First-principles data

bare TiN(100) surface, reaction [C2H6N]* + MoCp2H2 → H* + [C2H6N]MoH(C5H5)2 (MoCp2H2 = bis(cyclopentadienyl)dihydridomolybdenum) at a full inhibitor layer of bis(dimethylamino)dimethylsilane (bound by SiMe2(NMe2)2 → SiC4H12N* + C2H6N*; 1.1 per nm²), slab cell with a surface area of 1.78 nm² by rev-vdW-DF2//r2SCAN+rVV10 (remark: not checked against measurements) -> reaction energy including product desorption, relative to the separated reactants 1.30 eV
amorphous Al₂O₃ with 7.2 OH/nm², reaction O-H* + Mo(NtBu)2(NMe2)2 → O-Mo(NtBu)2(NMe2)* + HNMe2 (Mo(NtBu)2(NMe2)2 = bis(tert-butylimido)bis(dimethylamido)molybdenum) at a full inhibitor layer of ethanol (bound by EtOH + OH* → C2H5O* + H2O; 5.4 per nm²), less one molecule per cell,, slab cell with a surface area of 1.11 nm² by optB88-vdW//r2SCAN+rVV10 (remark: not checked against measurements; one patch of a glass that a learned potential made; the slab has a lower form) -> reaction energy from the separated reactants to the adsorbed products 0.09 eV, reaction energy including product desorption, relative to the separated reactants 0.63 eV
the reaction Ta(NH)Br3* + H* → Ta(NH)Br2* + HBr* on N-terminated ε-TaN(10-11) by optB88-vdW//rev-vdW-DF2 (remark: this method puts whole depositions too far uphill) -> ΔE_rxn (species adsorbed separately) 1.60 eV
amorphous phosphosilicate with a 1:8 phosphorus-to-silicon atom ratio (represented by Si₃₂P₄O₇₄), reaction P=O + HF → P(F)-OH of one molecule with one P=O bond, 3-bond average, typical sites by rev-vdW-DF2 on r2SCAN+rVV10 geometries (remark: the same calculation in r2SCAN+rVV10 missed its lab check on reaction energies; the glass is a bond-switching model) -> reaction energy relative to the gas-phase molecule and the pristine glass (negative = exothermic) 0.08 eV
elementary step acac* + CH₃OH* -> Hacac* + CH₃O* on the Rh(211) surface, Hacac: acetylacetone (enol), acac: acetylacetonate by optB88-vdW//rev-vdW-DF2 (remark: not checked against measurements) -> ΔE_rxn (species adsorbed separately) -0.23 eV
cleavage of adsorbed CH₃C(CH₂)CH₂ into a surface-bound trimethylenemethane ligand and one hydrogen adatom on Ru(0001), tmm: trimethylenemethane by RPBE//rev-vdW-DF2 (remark: not checked against measurements) -> ΔE_rxn (species adsorbed separately) -0.44 eV
reaction of adsorbed AlH(CH₃)₂ with adsorbed Ti(CH₃)Cl₃ to give adsorbed AlH(CH₃)₂Cl and adsorbed Ti(CH₃)Cl₂ on Al-terminated γ-TiAl(110) by optB88-vdW//rev-vdW-DF2 (remark: this method puts whole depositions too far uphill; a bond is so stretched that an adsorbate may be little more than its pieces) -> ΔE_rxn (species adsorbed separately) 0.37 eV
otherwise bare Si(001)-(2×1) strained −3.0% in plane, reaction BH2* → BH* + H* (decomposition of an adsorbed fragment; the group's H moves to a surface Si atom that is three or more bonds from its site, and its B atom bonds to a surface Si atom that is two bonds from its site) at the two atoms of one dimer (Si-BH2 and Si-H), lateral cell area of 2.22 nm² by rev-vdW-DF2//r2SCAN+rVV10 (remark: not checked against measurements; a state with two lone dangling bonds may have a lower, spin-polarized form; the surface rearranged as it relaxed) -> reaction energy (ΔE_rxn) -0.14 eV